First-principles data

LDA gives ordered Ta₀.₅Nb₀.₅AsSe (C2/c) (remark: doubtful: it includes the strain energy of another functional's geometry) a ΔE_mix vs. Immm TaAsSe and Immm NbAsSe of -2.109 meV atom⁻¹.